| Formula | Case | Functional | Remark | Result |
|---|---|---|---|---|
| reaction Ru(acac)2* + H* → Ru(acac)* + Hacac* on Ru/Si-terminated CsCl-type RuSi(110) | Hacac: acetylacetone (enol), acac: acetylacetonate | harmonic transition-state theory on r2SCAN+rVV10//rev-vdW-DF2 | the same calculation in rev-vdW-DF2 missed its lab check on barriers; the surface itself rearranges; the barrier may be too low, as DFT didn't follow the whole path; DFT didn't follow the whole path | log10 of the forward rate constant in s⁻¹ (200 °C, per site at unit coverages) -1.1; log10 of the forward rate constant in s⁻¹ (300 °C, per site at unit coverages) 1.5; log10 of the forward rate constant in s⁻¹ (400 °C, per site at unit coverages) 3.3; log10 of the backward rate constant in s⁻¹ (300 °C, per site at unit coverages) 9.0 |
| bond scission of adsorbed SiH₂Br that gives SiH₂* and Br* on molybdenum (321) | - | harmonic transition-state theory on r2SCAN+rVV10//rev-vdW-DF2 | the same calculation in rev-vdW-DF2 missed its lab check on barriers | log10 of the forward rate constant in s⁻¹ (200 °C) 11.1; log10 of the forward rate constant in s⁻¹ (300 °C) 11.4; log10 of the forward rate constant in s⁻¹ (400 °C) 11.5; log10 of the backward rate constant in s⁻¹ (300 °C, per site at unit coverages) -2.3 |
| reaction H2* → 2 H* on Si-terminated C49-TiSi2(021) (axes a < c < b) | - | harmonic transition-state theory on optB88-vdW//rev-vdW-DF2 | the same calculation in rev-vdW-DF2 missed its lab check on barriers; DFT didn't follow the whole path | log10 of the forward rate constant in s⁻¹ (200 °C) 8.0; log10 of the forward rate constant in s⁻¹ (300 °C) 8.4; log10 of the forward rate constant in s⁻¹ (400 °C) 8.6; log10 of the backward rate constant in s⁻¹ (300 °C, per site at unit coverages) 5.9; log10 of the reaction probability per collision from the gas (300 °C) -2.6 |
| CHCHCCCH* dissociation into CHCHC* and CHC* on the Ni/Si-terminated NiSi(111) surface | - | harmonic transition-state theory on optB88-vdW//rev-vdW-DF2 | the same calculation in rev-vdW-DF2 missed its lab check on barriers; no saddle was found on the path | log10 of the forward rate constant in s⁻¹ (200 °C) -4.1; log10 of the forward rate constant in s⁻¹ (300 °C) -0.9; log10 of the forward rate constant in s⁻¹ (400 °C) 1.4; log10 of the backward rate constant in s⁻¹ (300 °C, per site at unit coverages) 3.0 |